Simulation summary

tetragonal FeNi9Ge2 [P4/mmm] was studied in r2SCAN meta-GGA, where its net magnetic moment μ equals 0.5 μ_B/atom.